crystal	system	functional	remark	segregation energy from the same sort of site in bulk Al3Sc (negative if bound) (most stable site) [eV]
P substituting for Sc at the Σ11 (113)[1-10] symmetric tilt grain boundary in L12 Al3Sc	0.9 solute atoms per nm²	r2SCAN	not checked against measurements	-1.54